Simulation summary

r2SCAN+rVV10 run on In3KCl6 (P2_1/c) finished: electron effective mass = 4.10 m_0
r2SCAN+rVV10 run on C18H12N2O2 (P-1) finished: V/N = 9.4 Å^3/atom